DFT results

Calculations on a pair made of W incorporated on the Hf sublattice and Y incorporated on the Zr sublattice (W(Hf)–Y(Zr)) in ordered Hf₀.₅Zr₀.₅O₂ in Pc, #7 (ordered phase of the alloy, minimum-energy defect configuration at each q) with DD-r2SCAN (remark: the supercell may bias an open shell's anisotropy; not checked against measurements) yield a lowest principal value of the elastic dipole (positive if it expands the crystal) (charge 0) of 1.2 eV, a middle principal value of the elastic dipole (positive if it expands the crystal) (charge 0) of 2.6 eV and a highest principal value of the elastic dipole (positive if it expands the crystal) (charge 0) of 6.1 eV.